First-principles data

In5AlP2As4 in Pm, neutral In vacancy (site 4 of 5), pure-element reservoirs, 24-atom supercell by PBE+D3(BJ) (remark: doubtful: it includes the strain energy of another functional's geometry) => defect formation energy 3.53 eV
Au in Fm-3m, (001) surface plane, slab thickness = 22.4 Å by PBEsol => surface energy 1.21 J/m2; vs measured: Au (Fm-3m): mean surface energy 1.41 J/m² (at melting point, in vacuum, zero creep)
AuCuSb in Pmm2, (010) surface plane, slab thickness = 10.5 Å by r2SCAN => work function 4.62 eV
Sc2InN3 in P21/m, neutral N vacancy (next to 1 In and 5 Sc), periodic cell with 24 atoms by PBEsol (remark: doubtful) => net spin moment of the cell 0.003 μB, largest spin moment on one atom 0.000 μB
WC-type NbN, (11-20) surface plane, slab thickness = 8.9 Å by PBE => density of states within about 0.2 eV of the Fermi level 0.573 states/eV per atom
Ag3Sb in Pmmn, (100) surface plane, slab thickness = 12.0 Å by PBEsol => mean distance to the nearest neighbour 2.907 Å, distance between the film's outermost nuclei 9.802 Å, shortest distance between two atoms 2.874 Å
AlGaO3 in R3c, (11-20) surface plane, slab thickness = 4.9 Å by HSE06@PBE => ionization energy 8.10 eV
Ag3Cu5O4 in Cm by PBEsol (remark: doubtful) => lattice constant a 6.282 Å, lattice constant b 5.975 Å
PdTeSe in P3m1 by RPBE => density of states within about 0.4 eV of the Fermi level 0.438 states/eV per atom
TiSi in Cmmm, (010) surface, 12.6 Å film by WC => density of states within about 0.2 eV of the Fermi level 0.687 states/eV per atom
Al2SeS in R3m, sheet, 2 layers thick by PBE0@PBE => calculated smallest direct gap 3.961 eV
LiNO3 in R-3c, neutral O interstitial, periodic cell with 30 atoms by HSE06@PBE => calculated widest gap near the Fermi level 4.171 eV, calculated gap between filled and empty levels 4.171 eV
beta-NaS, (11-20) surface plane, slab thickness = 4.5 Å by PBE => calculated band gap 1.85 eV
CoNiAl2 in P21 by r2SCAN (remark: doubtful: it includes the strain energy of another functional's geometry) => energy of formation -0.49 eV/atom
ZnSiN2 in R-3m, (11-20) surface plane, slab thickness = 8.5 Å by PBE => ionization energy 5.25 eV
cubic perovskite CsHgCl3 by PET-MAD-S 1.6 (machine-learned potential) => shear modulus (Hill average) 13.87 GPa, Young's modulus (Hill average) 36.26 GPa, elastic constant C11 52.58 GPa, elastic constant C12 20.84 GPa, elastic constant C44 12.67 GPa, Poisson's ratio (Hill average) 0.308
Co2HfSi2 in I4/mmm, (100) surface plane, slab thickness = 7.4 Å by LDA => work function 4.83 eV
BaSrTiSnO6 in Pmm2 by rigid-ion Morse (force field) (remark: doubtful) => volume 13.1 Å³/atom
InGa2AlAs4 in P-4m2, neutral In vacancy, pure-element reservoirs, 64-atom supercell by PBEsol => defect formation energy 2.74 eV
Ru3Ga in I4/mmm by r2SCAN => density of states within about 0.2 eV of the Fermi level 1.111 states/eV per atom, mean Fermi velocity 3.697 10⁵ m/s
ScInO3 in R3c, (11-20) surface plane, slab thickness = 8.1 Å by PBEsol => surface energy 1.41 J/m2
Sn3Si3N8 in P-6, S at the N position (next to 3 Si), site fraction 1/16 by PBEsol0 => calculated widest gap near the Fermi level 2.050 eV, calculated gap between filled and empty levels 0.000 eV
TaNbW5Mo in R3m, neutral W on the Ta site, pure-element reservoirs, 32-atom supercell by PBEsol => defect formation energy 0.17 eV
SnSTe in P3m1, Cl at the S position (site 1 of 2), site fraction 1/8 by PBE+D3(BJ) => substitution energy -0.35 eV
HfZrO4 in P21/m, (001) surface plane, slab thickness = 21.4 Å by revPBE (remark: doubtful: it includes the strain energy of another functional's geometry) => surface energy 1.32 J/m2
SnSeS in Imma, (110) surface plane, slab thickness = 5.3 Å by LDA => ionization energy 5.74 eV
Ga3In2Sb5 in R3m by PBE (remark: doubtful) => density of states within about 0.4 eV of the Fermi level 0.052 states/eV per atom
HfGeSi2O8 in Pmm2, neutral H at an interstitial site, pure-element reservoirs, 24-atom supercell by PBEsol => defect formation energy 2.01 eV
WMoS4 in P-6m2, Cr substituting for Mo, 1 in 4 by rev-vdW-DF2 (remark: doubtful) => substitution energy 0.82 eV
MoSi7C8 in R3m, N at the C position (site 5 of 8), 4.17% N doping by LDA => density of states within about 0.4 eV of the Fermi level 0.157 states/eV per atom
HfTiO4 in I-4m2, (100) surface, 7.8 Å film by HSE06 => electron affinity 3.20 eV
Ge2Si3 in C2/m, Co at the Si position (site 2 of 3), 8.33% Co doping by MS2 => calculated gap between filled and empty levels 0.000 eV